Calculated properties

With r2SCAN, we obtain for LiGa (Fd-3m) (DFT-r2SCAN optimised crystal structure) a G/A (ballistic) across (001) of 0.0953 ×10¹⁵ S/m², a G/A (ballistic) across (110) of 0.0947 ×10¹⁵ S/m² and a G/A (ballistic) across (111) of 0.0934 ×10¹⁵ S/m².

With PBEsol, we obtain for Y2Rh3Ge (R-3m) (DFT-r2SCAN optimised crystal structure) a G/A (ballistic) across (0001) of 0.770 ×10¹⁵ S/m², a G/A (ballistic) across (10-10) of 0.436 ×10¹⁵ S/m², a G/A (ballistic) across (11-20) of 0.421 ×10¹⁵ S/m² and a G/A (ballistic) across (10-11) of 0.499 ×10¹⁵ S/m².

Calculations on YOsB2 (Pnma) (DFT-r2SCAN optimised structure, b0 < a0 < c0) with PBEsol yield a G/A (ballistic) across (001) of 0.223 ×10¹⁵ S/m², a G/A (ballistic) across (100) of 0.281 ×10¹⁵ S/m², a G/A (ballistic) across (010) of 0.241 ×10¹⁵ S/m², a G/A (ballistic) across (110) of 0.258 ×10¹⁵ S/m², a G/A (ballistic) across (101) of 0.244 ×10¹⁵ S/m² and a G/A (ballistic) across (011) of 0.236 ×10¹⁵ S/m².

Calculations on TaMo2B2 (P4/mbm) (DFT-r2SCAN optimised crystal structure) with r2SCAN yield a G/A (ballistic) across (001) of 0.698 ×10¹⁵ S/m², a G/A (ballistic) across (100) of 0.747 ×10¹⁵ S/m², a G/A (ballistic) across (110) of 0.711 ×10¹⁵ S/m², a G/A (ballistic) across (101) of 0.717 ×10¹⁵ S/m² and a G/A (ballistic) across (111) of 0.728 ×10¹⁵ S/m².

With HSE06, we obtain for BaCuSn2 (Cmcm) (r2SCAN-optimized geometry with lattice parameters c < a < b) a G/A (ballistic) across (001) of 0.472 ×10¹⁵ S/m², a G/A (ballistic) across (100) of 0.445 ×10¹⁵ S/m², a G/A (ballistic) across (010) of 0.201 ×10¹⁵ S/m², a G/A (ballistic) across (110) of 0.443 ×10¹⁵ S/m², a G/A (ballistic) across (101) of 0.427 ×10¹⁵ S/m² and a G/A (ballistic) across (011) of 0.466 ×10¹⁵ S/m².

Calculations on A15 Nb3Bi (DFT-r2SCAN optimised crystal structure) with LAK yield a G/A (ballistic) across (001) of 0.176 ×10¹⁵ S/m², a G/A (ballistic) across (110) of 0.185 ×10¹⁵ S/m² and a G/A (ballistic) across (111) of 0.188 ×10¹⁵ S/m².

With PBEsol, we obtain for Li2IrGa (F-43m) (DFT-r2SCAN optimised crystal structure) a G/A (ballistic) across (001) of 0.749 ×10¹⁵ S/m², a G/A (ballistic) across (110) of 0.728 ×10¹⁵ S/m² and a G/A (ballistic) across (111) of 0.717 ×10¹⁵ S/m².

With HSE06, we obtain for YZn3 (Pnma) (DFT-r2SCAN optimised structure, b0 < a0 < c0) a G/A (ballistic) across (111) of 0.459 ×10¹⁵ S/m².